First-principles data

AM05 run on CaRh2Ge2 (space group P4/nmm), neutral Rh vacancy (5-fold site), 30-atom cell finished: mean density of states in a window of roughly ±0.4 eV centred on E_F = 0.450 states/eV per atom
DFT-PBEsol run on Ga4NAs3 (space group Amm2), neutral As vacancy (site 2 of 2), 32-atom cell finished: mean density of states in a window of roughly ±0.4 eV centred on E_F = 0.113 states/eV per atom
r²SCAN+SOC run on Nb5V (space group C2/m), (100) surface, 14.5 Å film finished: vacuum work function = 3.7 eV
HISS run on InSb (indium monoantimonide) (space group Cmcm), gallium substitutional on indium (site 1 of 2), x_Ga = 16.7% finished: mean density of states in a window of roughly ±0.4 eV centred on E_F = 0.303 states/eV per atom
DFT-r2SCAN run on (10-10)-oriented Ag5Pt surface (space group P-62m), d_slab = 12.8 Å finished: vacuum work function = 4.3 eV
DFT-HSE06 run on ZnAl2Se4 (space group I-42m), (101) surface, 14.6 Å film finished: electron affinity (EA) = 3.7 eV
vdW-DF run on CuBa2O3 (space group Immm), hydrogen substitutional on oxygen (next to 2 Cu), site fraction 1/15 finished: mean density of states in a window of roughly ±0.4 eV centred on E_F = 0.151 states/eV per atom
DFT-PBEsol run on ScTiCo2, (110) film, about 8 Å thick finished: calculated VBM–CBM gap = 0.0 eV
HSE06@PBE run on Ga5NP4 (space group Imm2) finished: calculated VBM–CBM gap = 1.0 eV
LDA+U run on (11-20)-oriented PuSrO4 surface (space group R-3m), d_slab = 5.8 Å finished: net magnetic moment μ = 0.4 μ_B/atom
DFT-HSE06 run on ZnNb3 (space group Pm-3n), neutral zinc monovacancy, supercell of 32 atoms, under niobium-rich conditions (remark: doubtful: it includes the strain energy of another functional's geometry) finished: ΔE_f = 3.3 eV
DFT-HSE06 run on TiMoSe2Te2 (space group P3m1), P substituting for Se (site 4 of 4), 1 in 12 finished: mean density of states in a window of roughly ±0.4 eV centred on E_F = 0.249 states/eV per atom
PET-OMAD-S (machine-learned potential) run on Sc3P (space group Pnma), Hf substituting for Sc (3-fold site), 1 in 24 finished: ΔE_sub = 0.1 eV
DFT-HSE06 run on Ga2Ba3, (110) thin film, ca. 12 Å thick, outermost barium exchanged for strontium finished: mean density of states in a window of roughly ±0.2 eV centred on E_F = 0.612 states/eV per atom
DFT-r2SCAN run on La6In2C (space group Fm-3m), Cd substituting for In, 1 in 8 finished: ΔE_sub = 1.0 eV
MACE-MPA-0 (machine-learned potential) run on Al2Rh4FeMg (space group P4/mmm), neutral iron monovacancy, 32-atom supercell, elemental reference states finished: ΔE_f = 1.4 eV